Calculated properties

Y3NiSn7 [Amm2]
functional: r²SCAN
N(EF): 0.38 per eV per atom

Sr-Cu-Ga compound Sr2Cu2Ga [No. 71]
functional: r²SCAN
Cu NQCC (absolute value): 29.8 MHz
frequency of the uppermost Cu NQR line: 14.9 MHz
EFG Vzz (Ga): 3.67 ×10²¹ V/m²
ηQ(Ga): 0.49
Ga NQCC (absolute value): 15.2 MHz
frequency of the uppermost Ga NQR line: 7.88 MHz

BaSc2(P2O7)2 [P-1]
functional: r²SCAN
second-order elastic constant C45: -1.2 GPa
second-order elastic constant C46: 1.7 GPa
second-order elastic constant C56: -3.3 GPa

dysprosium cobalt germanide DyCo6Ge6 [No. 191]
functional: r²SCAN
smallest germanium–germanium separation d_min: 2.41 Å
shortest Co–Ge distance: 2.43 Å
shortest Dy–Ge distance: 2.69 Å